## hexagonal ZrNbN$_2$ (P$\bar{6}$m2, #187)
MACE-MPA-0 (machine-learned potential) results
ΔH$_f$: -1.41 eV/atom

## orthorhombic calcium carbide(001) surface (Cmcm, #63), 4.8 Å thick layer
DFT-PBE results
D(E) averaged from about 0.2 eV below to about 0.2 eV above E$_F$: 0.825 states/eV per atom

## orthorhombic magnesium silicon nitride, neutral vacant Si site, 32-atom simulation cell
DFT-PBEsol results
average outward displacement of the defect's nearest neighbors: 0.209 Å
maximum change in position of a host atom: 0.294 Å

## orthorhombic CGeSi$_4$(010) surface (Imm2, #44), 7.2 Å thick layer
DFT-PBEsol results
mean nearest-neighbour distance: 2.119 Å
separation of the film's two opposite outermost atomic planes: 6.245 Å
minimum interatomic distance: 1.853 Å

## Sn3Bi2 (P-3m1), (0001) surface, 7.0 Å film
r2SCAN+SOC results
remark: doubtful: it includes the strain energy of another functional's geometry
surface formation energy: 0.13 J/m^2

## hexagonal Li$_2$Pt(11$\bar{2}$0) surface (P6/mmm, #191), 10.4 Å thick layer
DFT-PBE results
work function: 3.53 eV

## orthorhombic CdHgSe$_2$(100) surface (Pmn2$_1$, #31), 11.0 Å thick layer
DFT-r2SCAN results
ionisation energy: 5.79 eV

## alpha′-CoFe(110) surface, 7.9 Å thick layer
DFT-PBE results
remark: doubtful: it includes the strain energy of another functional's geometry
surface formation energy: 2.61 J/m^2

## SnGeSe2 (P21/m), sheet, 4 layers
HSE06@PBE results
theoretical VBM–CBM gap: 1.01 eV

## Si5Ge2Sn3 (Cm)
DFT-PBEsol results
volume per atom: 24.2 Å3/atom

## tetragonal CsPbI$_2$Cl (P4/mmm, #123)
PBE+D3(BJ) results
remark: doubtful: the cell and its end members may not have kept one structure
ΔE$_{mix}$ vs. Pm$\bar{3}$m CsPbCl$_3$ and Pm$\bar{3}$m CsPbI$_3$: 6.703 meV per atom

## tetragonal Sc$_2$GaN$_3$ (I4/mmm, #139)
DFT-PBEsol results
theoretical VBM–CBM gap: 0.32 eV